DFT results

| crystal | symmetry | theory | density of states within about 0.4 eV of the Fermi energy [states/eV per atom] |
|---|---|---|---|
| tetragonal Sr2RuCoSi2 | P-4m2 | r2SCAN+rVV10 | 0.542 |